PET-OMAD-S (machine-learned potential) run on chalcopyrite AgInTe2, substitutional Au on the In site (Au_In), 1 of 8 replaced finished: substitution energy = 1.42 eV